Calculated properties

## Si(110), with one H on each top Si atom versus amorphous HfO2 with 6.7 OH per nm², initial uptake of MoO2Cl2 after the inhibitor (dimethylamino)trimethylsilane (100 Pa; a full layer wherever it stays), p_precursor = 10 Pa
transition-state theory on HSE06-D3(BJ)//r2SCAN+rVV10 (no better than guessing on published processes) results
remark: r2SCAN+rVV10 missed its lab check on sticking probabilities; first steps on ideal surfaces, not a film's selectivity; one patch of a glass that a learned potential made; this approach missed its lab check on selectivity
log10 of the uptake rate on H-terminated Si(110) over that on HfO2 (250 °C): -7.4